r²SCAN+rVV10 on rescaled PBEsol geometries run on Co (30-32) surface (P63/mmc, hexagonal), unreconstructed, terrace ending in a close pair of planes, vicinal to (10-11), second lowest-energy edge termination in PBEsol, whose least coordinated atom is Co with 6 neighbours (remark: not checked against measurements) finished: electron work function = 4.59 eV; vs observed: Co (phase not stated): work function 5 eV (clean surface in vacuum)
RPBE on rescaled PBEsol geometries run on W (Im-3m), (312) surface, unreconstructed, vicinal to (211) (remark: not checked against measurements) finished: electron work function = 4.28 eV; vs observed: W (bcc, Im-3m): work function 4.5 eV